We ran r2SCAN+rVV10 on the etch step (*O)3SiF + HF(g) + NH3(g) → (*O)2SiF2 + *OH + NH3(g) (HF breaking the Si-O back bond, with NH3 as the proton's relay) on (10-10) α-quartz SiO$_2$ bearing 7.6 vicinal OH groups per nm² (1.31 nm² slab model) (remark: the reference surface relaxed to a lower form) and found that its E$_{HOMO}$ (slab, before reaction, vs. vacuum) is -8.17 eV, its E$_{LUMO}$ − E$_{vac}$ of the slab before reaction is -1.95 eV, its highest occupied orbital energy ε$_{HOMO}$ of the slab relative to E$_{vac}$ (post-step, any volatile product removed) is -8.30 eV and its E$_{LUMO}$ of the reacted slab (E$_{vac}$ = 0, any gas product removed) is -2.17 eV.